Computed values

According to HSE06+D3(BJ), Si2Sb2Te3S3 in P1, #1 (remark: doubtful) has an optical constant k at λ = 589 nm of 0.815.
At the PBEsol level, Sr2TeSeV4O16 in C2/m, #12 (remark: doubtful: two programs disagree under PBEsol) shows an optical constant k at λ = 589 nm of 0.204 and an optical constant k at λ = 193 nm of 1.598.
According to PBEsol, a S_Br center in vacancy-ordered double perovskite potassium hexabromoosmate (16.7% S substitution) (remark: doubtful: two programs disagree under PBEsol) has an optical constant k at λ = 589 nm of 1.078.
According to rev-vdW-DF2, ZrW2MoSe5S3 in Pm, #6 (remark: doubtful) has an optical constant k at λ = 589 nm of 0.759.